formula, symmetry, theory, result
Ba4AgAuO, Cmcm, r2SCAN meta-GGA, occupation n_2p per O atom 5.3; mean energy of the filled oxygen 2p states measured from the Fermi level -3.79 eV
La9In4, I4/m, r2SCAN meta-GGA, d(log moment)/d(log volume) 3.20; bulk modulus (K) 36.0 GPa
VMn5O12, C2/m, r²SCAN+U+rVV10, second-order elastic constant C46 4.9 GPa
PdCuY2O6, P2_1/c, r²SCAN+U, mean Bader charge on yttrium atoms 2.26 e; mean Bader charge on copper atoms 1.24 e; mean Bader charge on palladium atoms 1.41 e; mean Bader charge on oxygen atoms -1.19 e